With LAK on r2SCAN geometries, we obtain for an In atom (neighbours O at 2.05, 2.09, 2.10 and 2.16 Å; H at 1.97 Å; nearest metal Ga at 2.94 Å; 1.97 Å from the defect) at an O vacancy holding one H (charge 0; as H on metal; the missing O was bonded to 1 Ga and 2 Zn; nearest metals Ga at 1.7 Å, Zn at 1.8 Å, Zn at 1.8 Å, In at 3.1 Å and Zn at 3.5 Å) in amorphous InGaZnO4 of low density (5.24 g/cm³) (remark: a learned potential made the glass; it may ionize in a larger cell; this form is never the stable one in HSE06) an atomic s spin population ρs in the PAW sphere of 0.014 electrons, an on-site p spin magnetisation within the PAW radius of 0.020 electrons and a d spin density integrated over the atom's PAW sphere of 0.006 electrons.

Calculations on a Ga atom (neighbours O at 1.79, 1.82, 1.89 and 1.90 Å; nearest metal Ga at 2.89 Å; 4.61 Å from the defect) at an O vacancy holding two H (charge +1; as H2; the missing O was bonded to 3 Ga; nearest metals Ga at 1.7 Å, Ga at 2.6 Å, Ga at 2.8 Å, Ga at 2.9 Å and Ga at 3.4 Å) in amorphous ternary oxide containing gallium and zinc in a mole ratio of 5 to 1 with HSE06 on r2SCAN geometries (remark: a learned potential made the glass; this form is never the stable one in HSE06) yield an atomic s spin population ρs in the PAW sphere of 0.001 electrons, an on-site p spin magnetisation within the PAW radius of 0.001 electrons and a d spin density integrated over the atom's PAW sphere of 0.000 electrons.

With HSE06 on r2SCAN geometries, we obtain for an In atom (neighbours O at 2.04, 2.08, 2.11 and 2.13 Å; nearest metal Ga at 3.24 Å; 5.83 Å from the defect) at an O vacancy (charge +1; the missing O was bonded to 1 In, 1 Ga and 1 Zn; nearest metals In at 2.2 Å, Ga at 2.5 Å, Zn at 2.6 Å, Zn at 2.7 Å and In at 3.4 Å) in amorphous In-Ga-Zn oxide (In:Ga:Zn = 3:2:1) (remark: a learned potential made the glass; it may ionize in a larger cell; this form is never the stable one in HSE06) an atomic s spin population ρs in the PAW sphere of 0.006 electrons, an on-site p spin magnetisation within the PAW radius of 0.001 electrons and a d spin density integrated over the atom's PAW sphere of 0.000 electrons.

With r2SCAN, we obtain for a Zn atom (neighbours O at 1.90, 1.96 and 2.06 Å; nearest metal Zn at 2.65 Å; 1.83 Å from the defect) with the most spin in its sphere at an O vacancy (charge +1; the missing O was bonded to 4 Zn; nearest metals Zn at 1.8 Å, Zn at 1.9 Å, Zn at 2.0 Å, Zn at 2.4 Å and Zn at 3.1 Å) in amorphous ternary oxide containing gallium and zinc in a mole ratio of 1 to 5 (remark: a learned potential made the glass; this form is never the stable one in HSE06) an atomic s spin population ρs in the PAW sphere of 0.060 electrons, an on-site p spin magnetisation within the PAW radius of 0.058 electrons and a d spin density integrated over the atom's PAW sphere of 0.010 electrons.

Calculations on a Ga atom (neighbours O at 1.82, 1.82 and 1.83 Å; nearest metal Zn at 2.84 Å; 1.92 Å from the defect) with the most spin in its sphere at an O vacancy (charge +1; the missing O was bonded to 2 Ga and 1 Zn; nearest metals Ga at 1.8 Å, Ga at 1.9 Å, Zn at 2.7 Å, Ga at 3.5 Å and Zn at 3.6 Å) in amorphous mixed oxide of indium, gallium and zinc in the atomic proportions 1:3:2 with HSE06 on r2SCAN geometries (remark: a learned potential made the glass; this form is never the stable one in HSE06) yield an atomic s spin population ρs in the PAW sphere of 0.052 electrons, an on-site p spin magnetisation within the PAW radius of 0.080 electrons and a d spin density integrated over the atom's PAW sphere of 0.012 electrons.

Calculations on a Ga atom (neighbours O at 1.81, 1.83, 1.85 and 1.86 Å; nearest metal Zn at 3.05 Å; 4.11 Å from the defect) at an O vacancy (charge +1; the missing O was bonded to 2 Ga and 1 Zn; nearest metals Ga at 1.9 Å, Zn at 2.2 Å, Ga at 2.9 Å, Ga at 3.0 Å and Ga at 3.6 Å) in amorphous Ga-Zn oxide (Ga:Zn = 1:1) with LAK on r2SCAN geometries (remark: a learned potential made the glass; this form is never the stable one in HSE06) yield an atomic s spin population ρs in the PAW sphere of -0.002 electrons, an on-site p spin magnetisation within the PAW radius of -0.002 electrons and a d spin density integrated over the atom's PAW sphere of 0.001 electrons.

With HSE06 on r2SCAN geometries, we obtain for an In atom (neighbours O at 2.05, 2.14, 2.14, 2.15, 2.44 and 2.54 Å; nearest metal Ga at 2.94 Å; 4.66 Å from the defect) at an O vacancy (charge +1; the missing O was bonded to 3 Ga; nearest metals Ga at 1.8 Å, Ga at 2.2 Å, Ga at 2.2 Å, Ga at 2.7 Å and Ga at 3.4 Å) in amorphous ternary oxide containing indium and gallium in a mole ratio of 1 to 5 (remark: a learned potential made the glass; this form is never the stable one in HSE06) an atomic s spin population ρs in the PAW sphere of 0.005 electrons, an on-site p spin magnetisation within the PAW radius of 0.003 electrons and a d spin density integrated over the atom's PAW sphere of 0.002 electrons.

Calculations on an In atom (neighbours O at 2.11, 2.12, 2.13, 2.16, 2.33 and 2.39 Å; nearest metal Zn at 3.03 Å; 4.4 Å from the defect) at an O vacancy (charge +1; the missing O was bonded to 2 In, 1 Ga and 1 Zn; nearest metals Ga at 1.8 Å, In at 2.0 Å, Zn at 2.4 Å, In at 2.7 Å and In at 3.6 Å) in amorphous In-Ga-Zn oxide (In:Ga:Zn = 5:1:6) with HSE06 on r2SCAN geometries (remark: a learned potential made the glass; this form is never the stable one in HSE06) yield an atomic s spin population ρs in the PAW sphere of 0.004 electrons, an on-site p spin magnetisation within the PAW radius of 0.004 electrons and a d spin density integrated over the atom's PAW sphere of 0.001 electrons.

Calculations on an In atom (neighbours O at 2.09, 2.10, 2.12, 2.23 and 2.36 Å; nearest metal In at 3.07 Å; 4.68 Å from the defect) at an O vacancy (charge +1; the missing O was bonded to 3 In and 1 Ga; nearest metals Ga at 1.8 Å, In at 2.3 Å, In at 2.4 Å, In at 3.2 Å and In at 3.7 Å) in amorphous ternary oxide containing indium and gallium in a mole ratio of 3 to 1 with HSE06 on r2SCAN geometries (remark: a learned potential made the glass; it may ionize in a larger cell; this form is never the stable one in HSE06) yield an atomic s spin population ρs in the PAW sphere of 0.005 electrons, an on-site p spin magnetisation within the PAW radius of 0.002 electrons and a d spin density integrated over the atom's PAW sphere of 0.001 electrons.

Calculations on an In atom (neighbours O at 2.07, 2.10, 2.13 and 2.13 Å; H at 2.27 Å; nearest metal In at 3.22 Å; 2.27 Å from the defect) at interstitial H (charge 0; as H on metal; nearest metals In at 2.3 Å, Ga at 2.3 Å, In at 2.4 Å, Ga at 2.4 Å and Ga at 2.9 Å) in amorphous mixed oxide of indium, gallium and zinc in the atomic proportions 2:2:1 with HSE06 on r2SCAN geometries (remark: a learned potential made the glass; this form is never the stable one in HSE06) yield an atomic s spin population ρs in the PAW sphere of -0.006 electrons, an on-site p spin magnetisation within the PAW radius of -0.001 electrons and a d spin density integrated over the atom's PAW sphere of 0.007 electrons.

With LAK on r2SCAN geometries, we obtain for a Zn atom (neighbours O at 1.92, 1.96, 1.97 and 1.98 Å; nearest metal Ga at 2.87 Å; 4.61 Å from the defect) at an O vacancy (charge +1; the missing O was bonded to 3 Ga; nearest metals Ga at 1.6 Å, Ga at 1.9 Å, Ga at 2.1 Å, Zn at 3.2 Å and Ga at 3.2 Å) in amorphous ternary oxide containing gallium and zinc in a mole ratio of 2 to 1 (remark: a learned potential made the glass; this form is never the stable one in HSE06) an atomic s spin population ρs in the PAW sphere of 0.002 electrons, an on-site p spin magnetisation within the PAW radius of 0.004 electrons and a d spin density integrated over the atom's PAW sphere of 0.004 electrons.

With HSE06 on r2SCAN geometries, we obtain for an O atom (neighbours Zn at 2.02 Å (which has 3 O), Zn at 2.09 Å (4 O), In at 2.15 Å (5 O), In at 2.18 Å (6 O); 2.74 Å from the defect) at an O vacancy (charge +1; the missing O was bonded to 1 In and 3 Zn; nearest metals Zn at 1.6 Å, Zn at 1.9 Å, In at 2.5 Å, Zn at 3.2 Å and Zn at 3.5 Å) in amorphous mixed oxide of indium, gallium and zinc in the atomic proportions 2:1:2 (remark: a learned potential made the glass; this form is never the stable one in HSE06) an atomic s spin population ρs in the PAW sphere of 0.004 electrons and an on-site p spin magnetisation within the PAW radius of 0.023 electrons.

With r2SCAN, we obtain for an H atom (neighbours Zn at 1.64 Å (which has 3 O), Zn at 1.69 Å (3 O); nearest O at 2.67 and 2.79 Å) at an O vacancy holding one H (charge 0; as H on metal; the missing O was bonded to 4 Zn; nearest metals Zn at 1.7 Å, Zn at 1.8 Å, Zn at 2.3 Å, Zn at 3.2 Å and Zn at 3.4 Å) in amorphous In-Zn oxide (In:Zn = 1:2) (remark: a learned potential made the glass; this form is never the stable one in HSE06) an atomic s spin population ρs in the PAW sphere of 0.003 electrons.

With HSE06 on r2SCAN geometries, we obtain for an H atom (neighbours Ga at 1.66 Å (which has 4 O), Zn at 1.78 Å (3 O); nearest O at 2.56 and 2.65 Å) at an O vacancy holding one H (charge 0; as H on metal; the missing O was bonded to 2 Ga and 1 Zn; nearest metals Zn at 1.9 Å, Ga at 2.0 Å, Ga at 2.0 Å, Zn at 2.5 Å and Ga at 3.3 Å) in amorphous ternary oxide containing gallium and zinc in a mole ratio of 1 to 2 (remark: a learned potential made the glass; it may ionize in a larger cell; this form is never the stable one in HSE06) an atomic s spin population ρs in the PAW sphere of 0.011 electrons.

Calculations on an In atom (neighbours O at 2.04, 2.06, 2.11 and 2.18 Å; nearest metal Ga at 3.06 Å; 2.29 Å from the defect) at an O vacancy (charge +1; the missing O was bonded to 2 In, 1 Ga and 1 Zn; nearest metals Ga at 1.6 Å, In at 2.2 Å, In at 2.3 Å, Zn at 2.6 Å and Ga at 3.2 Å) in amorphous In-Ga-Zn oxide (In:Ga:Zn = 3:1:1) with r2SCAN (remark: a learned potential made the glass; the structure isn't a minimum in HSE06; it may ionize in a larger cell; this form is never the stable one in HSE06) yield an atomic s spin population ρs in the PAW sphere of 0.008 electrons, an on-site p spin magnetisation within the PAW radius of 0.001 electrons and a d spin density integrated over the atom's PAW sphere of 0.003 electrons.

Calculations on an O atom (neighbours Zn at 1.98 Å (which has 4 O), Zn at 2.01 Å (4 O), Zn at 2.12 Å (4 O), In at 2.25 Å (5 O); 2.31 Å from the defect) at interstitial H (charge 0; as H on metal; nearest metals Zn at 1.8 Å, Zn at 2.4 Å, Zn at 2.4 Å, Zn at 2.7 Å and Zn at 3.1 Å) in amorphous mixed oxide of indium, gallium and zinc in the atomic proportions 1:1:2 with LAK on r2SCAN geometries (remark: a learned potential made the glass; this form is never the stable one in HSE06) yield an atomic s spin population ρs in the PAW sphere of 0.006 electrons and an on-site p spin magnetisation within the PAW radius of 0.137 electrons.

Calculations on an In atom (neighbours O at 2.05, 2.10, 2.13, 2.15 and 2.27 Å; nearest metal In at 3.15 Å; 4.4 Å from the defect) at an O vacancy (charge +1; the missing O was bonded to 3 In; nearest metals In at 1.9 Å, In at 2.0 Å, In at 2.9 Å, In at 3.6 Å and In at 3.7 Å) in amorphous In2O3 with r2SCAN (remark: a learned potential made the glass; it may ionize in a larger cell; this form is never the stable one in HSE06) yield an atomic s spin population ρs in the PAW sphere of 0.004 electrons, an on-site p spin magnetisation within the PAW radius of 0.003 electrons and a d spin density integrated over the atom's PAW sphere of 0.001 electrons.

With HSE06 on r2SCAN geometries, we obtain for a Ga atom (neighbours O at 1.85, 1.87 and 1.89 Å; nearest metal Ga at 2.86 Å; 1.81 Å from the defect) with the most spin in its sphere at an O vacancy holding one H (charge 0; as H on metal; the missing O was bonded to 3 Ga; nearest metals Ga at 1.7 Å, Ga at 1.8 Å, Ga at 2.1 Å, Ga at 3.4 Å and Ga at 3.4 Å) in amorphous Ga2O3 (remark: a learned potential made the glass; this form is never the stable one in HSE06) an atomic s spin population ρs in the PAW sphere of 0.130 electrons, an on-site p spin magnetisation within the PAW radius of 0.117 electrons and a d spin density integrated over the atom's PAW sphere of 0.006 electrons.

With r2SCAN, we obtain for an In atom (neighbours O at 2.05, 2.14, 2.15, 2.15 and 2.31 Å; nearest metal In at 3.20 Å; 2.2 Å from the defect) at an O vacancy (charge +1; the missing O was bonded to 3 In; nearest metals In at 2.0 Å, In at 2.0 Å, In at 2.2 Å, Ga at 3.5 Å and Zn at 3.7 Å) in amorphous mixed oxide of indium, gallium and zinc in the atomic proportions 3:1:2 (remark: a learned potential made the glass; this form is never the stable one in HSE06) an atomic s spin population ρs in the PAW sphere of 0.013 electrons, an on-site p spin magnetisation within the PAW radius of 0.010 electrons and a d spin density integrated over the atom's PAW sphere of 0.005 electrons.

Calculations on an O atom (neighbours Ga at 1.87 Å (which has 5 O), Ga at 1.95 Å (5 O), In at 2.11 Å (3 O); 3.83 Å from the defect) at an O vacancy holding one H (charge 0; as H on metal; the missing O was bonded to 1 In and 3 Ga; nearest metals Ga at 2.1 Å, In at 2.1 Å, Ga at 2.3 Å, Ga at 2.4 Å and Ga at 3.3 Å) in amorphous In-Ga oxide (In:Ga = 1:2) with r2SCAN (remark: a learned potential made the glass; this form is never the stable one in HSE06) yield an atomic s spin population ρs in the PAW sphere of 0.005 electrons and an on-site p spin magnetisation within the PAW radius of 0.050 electrons.

With LAK on r2SCAN geometries, we obtain for an In atom (neighbours O at 2.15, 2.16, 2.20, 2.25, 2.25 and 2.27 Å; nearest metal Zn at 3.02 Å; 3.97 Å from the defect) at interstitial H (charge 0; as H on metal; nearest metals Zn at 1.6 Å, Zn at 1.9 Å, In at 2.4 Å, Zn at 3.1 Å and Zn at 3.2 Å) in amorphous ternary oxide containing indium and zinc in a mole ratio of 1 to 1 (remark: a learned potential made the glass; the structure isn't a minimum in HSE06; this form is never the stable one in HSE06) an atomic s spin population ρs in the PAW sphere of -0.001 electrons, an on-site p spin magnetisation within the PAW radius of -0.001 electrons and a d spin density integrated over the atom's PAW sphere of 0.001 electrons.

With r2SCAN, we obtain for an O atom (neighbours Ga at 1.83 Å (which has 4 O), Ga at 1.86 Å (4 O); H at 2.22 Å; 2.22 Å from the defect) at interstitial H (charge 0; as H on metal; nearest metals Zn at 1.7 Å, Ga at 2.1 Å, Ga at 2.6 Å, Ga at 2.7 Å and Ga at 3.1 Å) in amorphous mixed oxide of indium, gallium and zinc in the atomic proportions 1:4:1 (remark: a learned potential made the glass; this form is never the stable one in HSE06) an atomic s spin population ρs in the PAW sphere of 0.004 electrons and an on-site p spin magnetisation within the PAW radius of 0.077 electrons.

Calculations on an In atom (neighbours O at 2.07, 2.10, 2.15 and 2.25 Å; nearest metal Zn at 2.95 Å; 1.9 Å from the defect) with the most spin in its sphere at an O vacancy (charge +1; the missing O was bonded to 2 In, 1 Ga and 1 Zn; nearest metals In at 1.9 Å, Zn at 2.2 Å, Ga at 2.3 Å, In at 2.8 Å and Zn at 3.7 Å) in amorphous mixed oxide of indium, gallium and zinc in the atomic proportions 2:1:3 with HSE06 on r2SCAN geometries (remark: a learned potential made the glass; this form is never the stable one in HSE06) yield an atomic s spin population ρs in the PAW sphere of 0.102 electrons, an on-site p spin magnetisation within the PAW radius of 0.081 electrons and a d spin density integrated over the atom's PAW sphere of 0.008 electrons.

With r2SCAN, we obtain for an O atom (neighbours Ga at 1.87 Å (which has 4 O), In at 2.12 Å (5 O), In at 2.13 Å (4 O); 2.33 Å from the defect) at an O vacancy (charge +1; the missing O was bonded to 2 In and 1 Ga; nearest metals Ga at 1.7 Å, In at 1.9 Å, In at 2.7 Å, Ga at 3.1 Å and Ga at 3.2 Å) in amorphous ternary oxide containing indium and gallium in a mole ratio of 1 to 1 (remark: a learned potential made the glass; this form is never the stable one in HSE06) an atomic s spin population ρs in the PAW sphere of 0.005 electrons and an on-site p spin magnetisation within the PAW radius of 0.062 electrons.